Calculated properties

formula & symmetry & case & functional & remark & result \\
\hline
bixbyite In$_{2}$O$_{3}$ & - & N substituting for O adjacent to Sn substituting for In, charge 0, on the In site with 6 O at 2.18 Å & r2SCAN & such values missed their lab check, which had only other elements & initial-state In 3d core-level binding-energy shift relative to the perfect crystal, averaged over 2 atoms 2.6 Å from the defect center -0.14 eV; initial-state In 3d BE shift vs. pristine bulk (one atom, 2.9 Å from defect center) -0.20 eV; initial-state In 3d BE shift vs. pristine bulk (one atom, 3.5 Å from defect center) 0.07 eV; initial-state In 3d BE shift vs. pristine bulk (one atom, 4.2 Å from defect center) 0.15 eV \\
amorphous HfO$_{2}$ surface bearing 6.7 OH groups per nm² & - & reaction O-H* + MoO2Cl2 → O-MoO2Cl* + HCl at a full inhibitor layer of 3-hexyne (bound by hexyne + H* → C6H11*; 2.5 per nm²), 1.19 nm² cell, gas at 10 Pa & transition-state theory on optB88-vdW//r2SCAN+rVV10 & not checked against measurements; an unconfirmed saddle; one patch of a glass that a learned potential made; with estimated vibrations & base-10 logarithm of the per-site net rate in s⁻¹ at 250 °C, assuming no competing reactions -2.2; base-10 logarithm of the per-site net rate in s⁻¹ at 400 °C, assuming no competing reactions -1.9; base-10 logarithm of the per-site net rate in s⁻¹ at 550 °C, assuming no competing reactions -1.7 \\
a-GaZnO (Ga:Zn = 5:1) & - & Ga atom (neighbours O at 1.88, 1.88, 1.90 and 2.28 Å; H at 1.61 Å; nearest metal Ga at 2.97 Å; 1.61 Å from the defect) at an O vacancy holding one H (charge +1; as H on metal; the missing O was bonded to 3 Ga; nearest metals Ga at 1.8 Å, Ga at 2.2 Å, Ga at 2.4 Å, Ga at 3.3 Å and Ga at 3.5 Å) & r2SCAN ΔSCF & not checked against measurements; a learned potential made the glass; without the cell's charged background, about 0.2 eV higher per unit of positive charge & ΔE$_{B}$(Ga 2p) with respect to the pristine-film Ga average 0.29 eV \\
gas-phase dissociative ionization e⁻ + MoMe(CO)3 → Mo(CO)3⁺ + CH3 + 2 e⁻ & - & - & r2SCAN-D4//ωB97X-D3(BJ) & not checked against measurements & minimum energy thermochemically required for the reaction at 0 K 9.83 eV \\
low-cristobalite SiO$_{2}$(101) with 4.9 single silanol groups per square nanometre & - & reaction O-H* + Mo(NtBu)2(NMe2)2 → O-Mo(NtBu)(NHtBu)(NMe2)2* (addition across a double bond), 1.63 nm² cell & r2SCAN+rVV10 & - & R(H-N) in the transition-state geometry, new bond 1.24 angstrom; R(Mo-O) in the transition-state geometry, new bond 2.62 angstrom; transition-state interatomic distance of the O–H bond broken in the reaction 1.24 angstrom; lower-bound estimate of the transition structure's imaginary frequency 889 1/cm \\
InGaZnO$_{4}$ & P2/m & W substituting for In adjacent to a Zn-on-Ga antisite defect, Ga and Zn ordered in rows, charge +2, on the In site with 6 O at 2.15 to 2.21 Å & r2SCAN & - & Bader partial charge q on one zinc atom lying 4.1 Å from the defect center 1.34 e; Bader partial charge q on one gallium atom lying 4.6 Å from the defect center 1.94 e; Bader partial charge q on one zinc atom lying 4.7 Å from the defect center 1.34 e \\
β-Si$_{3}$N$_{4}$(0001) surface terminated with 6.0 Si-H and 6.0 NH groups per nm² & - & reaction N-H* + RuO4 → N-RuO3(OH)*, 1.50 nm² cell & rev-vdW-DF2//r2SCAN+rVV10 & r2SCAN+rVV10 missed its lab check on barriers & TS energy relative to separated reactants 1.26 eV \\
gaseous SiH2(NEt2)2⁺ & - & doublet, cation of: bis(diethylamino)silane (BDEAS) & ωB97X-D3(BJ) & - & ∠N–Si–N 110 degrees \\
B substituting for Si at the Σ11 (113)[1-10] symmetric tilt grain boundary in fluorite NiSi2 & - & substituting for Si 3.1 Å from the boundary plane, one solute atom per 0.72 nm² & r2SCAN & not checked against measurements & ΔE$_{seg}$ from a substitutional site in bulk NiSi$_{2}$ (negative = attractive) 0.08 eV \\
the third transition state in the aqueous cleavage of the Ge-Sn bond of GeF3-SnH3 (a cluster model of GeSn) by F⁻ & - & 3 further explicit waters, etchant at 1 mol/L, associative path; at this point: Ge-Sn breaks & ωB97M-V/SMD//B3LYP-D4 & - & Ge-Sn Wiberg bond order (bond to the leaving group) 0.05; IAO net charge q(Ge) of the central atom 1.93 e; IAO atomic charge on the departing Sn atom -0.16 e \\
Si(100)-(2×1), with one H on each dimer atom & - & reaction Si-H* + MoOCl4 → Si-MoOCl3* + HCl (ligand exchange on a hydrogen-ended surface), 1.18 nm² cell & HSE06-D3(BJ)//r2SCAN+rVV10 with a ωB97M-V cluster correction & not checked against measurements & reaction energy ΔE, separated reactants → separated products -0.44 eV; reaction energy from separated reactants to adsorbed products, before desorption -0.59 eV; energy required to desorb the gaseous product 0.15 eV \\
4H-SiC (P63mc) with Sb on 2.78% of the C sites (1.3×10²¹ cm⁻³) & - & periodic array of neutral dopants, site beside 4 Si (hexagonal), at the undoped r2SCAN lattice, site symmetry 3m, no spin-orbit coupling & r2SCAN & not checked against measurements; another form is close in energy, and other methods may prefer it & no. of mobile electrons per dopant atom 1 \\